* a-InGaZnO₄ cooled at a rate of 3 × 10¹² K/s, Zn atom (bonded to 6 O at 2.04 to 2.46 Å), quenched, defect-free, sample ID 8: r²SCAN with semicore states (remark: such values missed their lab check; a learned potential made the glass) nuclear quadrupole coupling constant C_Q of ⁶⁷Zn -12.8 MHz